Simulation summary

Compound, Space group, Case, Theory, Remark, Result
CuNi₄Co₃, P3m1, -, EAM (force field), -, c44 55.89 GPa; polycrystalline Poisson's ratio ν (Hill average) 0.313; polycrystalline longitudinal elastic wave velocity vl 5.370 km s⁻¹; transverse elastic wave velocity in the polycrystal 2.804 km s⁻¹; Debye temperature ΘD from the average sound velocity 418.1 K
AlNi₂, P3̄m1, (112̄0) plane strained biaxially by -1%, LDA, -, lattice parameter a 3.916 Å; cell parameter along the c axis 4.810 Å; ρ_calc 7.442 g/cm³; average nearest-neighbor distance 2.354 Å; shortest center-to-vertex distance in the Ni coordination polyhedron 2.328 Å; maximum first-shell Ni–neighbour separation r_max 2.908 Å
NbZrCN, R3m, lattice fixed to that of TiNbCN, PBE, -, density of states N(E) averaged over approximately EF ± 0.2 eV 0.285 states/eV per atom; ⟨vF⟩ 7.610 10⁵ m/s
Ga₄P₃As, Amm2, external pressure of 3 GPa, PBE, -, lattice parameter a 3.887 Å; lattice parameter b 7.772 Å; cell parameter along the c axis 10.98 Å; ρ_calc 4.472 g/cm³; average nearest-neighbor distance 2.366 Å; shortest center-to-vertex distance in the As coordination polyhedron 2.413 Å
PdPtGe₂, Pmn2₁, -, PBE, -, average volume per atom 16.7 Å³/atom
MnLiRb₃O₄, C2/c, -, PBE+U, -, magnetic moment 0.33 Bohr magnetons per atom
pyrochlore Lu₂Ge₂O₇, -, -, MACE-MPA-0 (machine-learned potential), -, polycrystalline longitudinal elastic wave velocity vl 6.575 km s⁻¹; transverse elastic wave velocity in the polycrystal 3.722 km s⁻¹; Debye temperature ΘD from the average sound velocity 554.1 K
CuAu-I ordered InGaAs₂, -, external pressure of 1.5 GPa, r²SCAN+rVV10, without LO-TO splitting, highest-frequency Γ mode without LO–TO splitting 253 cm⁻¹
ZrSSe, P3m1, -, PET-MAD-S 1.6 (machine-learned potential), doubtful: it includes the strain energy of another functional's geometry, formation energy -1.68 eV per atom
W2Te3S, -, "sheet, -1.5% biaxial strain in its plane", PET-OMat-S (machine-learned potential), -, strain-induced change in total energy 5.550 meV per atom; mean normal membrane stress (tension positive) -1.755 N/m
cubic PbRbI₃, Pm3̄m, -, PBEsol, -, formation energy -1.10 eV per atom
Zr₃Se, P6₃22, -, PBEsol, -, lowest q = 0 optical phonon frequency ν_opt (minus sign if imaginary) -29.66 cm⁻¹